Crystal & Symmetry & Method & Cohesive energy E$_{coh}$ [eV atom⁻¹] \\
\hline
Co2VGa & Fm-3m & r2SCAN+rVV10 & 4.82 \\